DFT results

When the (110) surface of Fe2Si in P4/mmm (7.8 Å film) is calculated with r2SCAN (remark: doubtful: it includes the strain energy of another functional's geometry), the surface energy per unit area is 1.84 J m-2.
When the (110) surface of Ta8Ir in I4/mmm (20.5 Å film) is calculated with r2SCAN, the surface energy per unit area is 2.86 J m-2.
We ran LDA on NbPtGe(112̄0) surface in P6̄m2 (6.5 Å thick film) (remark: doubtful: it includes the strain energy of another functional's geometry) and found that its surface energy per unit area is 1.93 J m-2.
When HfZrAsP(112̄0) surface in R3m (5.5 Å thick film) is calculated with N12, the surface energy per unit area is 1.95 J m-2.
We ran r2SCAN on BeCdHgTe₃(010) surface in Cm (10.9 Å thick film) and found that its surface energy per unit area is 0.21 J m-2.
When NbWO₄(110) surface in I4₁md (4.9 Å thick film) is calculated with r2SCAN+rVV10, the surface energy per unit area is 1.71 J m-2.
When LaPtAlSi₂(100) surface in I4mm (10.9 Å thick film) is calculated with r2SCAN, the surface energy per unit area is 1.06 J m-2.
We ran rMS-RPBEl on LiMgBN₂(100) surface in I4̄m2 (7.6 Å thick film) (remark: doubtful: it includes the strain energy of another functional's geometry) and found that its surface energy per unit area is 0.62 J m-2.
We ran r2SCAN+SOC on Pt₂Cu(100) surface in Cmcm (3.8 Å thick film) (remark: doubtful: it includes the strain energy of another functional's geometry) and found that its surface energy per unit area is 1.98 J m-2.
When PdZn₅(101̄0) surface in P6̄2m (12.2 Å thick film) is calculated with HSE06 (remark: doubtful: it includes the strain energy of another functional's geometry), the surface energy per unit area is 0.93 J m-2.
When Pd₄P(001) surface in I4₁/a (8.3 Å thick film) is calculated with PBEsol, the surface energy per unit area is 1.76 J m-2.
We ran TM on LaYBi₂(112̄0) surface in R3̄m (9.1 Å thick film) (remark: doubtful: it includes the strain energy of another functional's geometry) and found that its surface energy per unit area is 1.03 J m-2.
We ran BEEF-vdW on ZrTi₄Ir(100) surface in C2/m (16.1 Å thick film) (remark: doubtful: it includes the strain energy of another functional's geometry) and found that its surface energy per unit area is 2.37 J m-2.
When TaMo₂CN₂(112̄0) surface in P6̄m2 (7.2 Å thick film) is calculated with r2SCAN+SOC (remark: doubtful: it includes the strain energy of another functional's geometry), the surface energy per unit area is 3.08 J m-2.
We ran HSE06 on SrCuSeF(100) surface in P4/nmm (8.0 Å thick film) and found that its surface energy per unit area is 0.56 J m-2.
When the (100) surface of Co3Ni in Pmmn (11.9 Å film) is calculated with r2SCAN, the surface energy per unit area is 2.33 J m-2.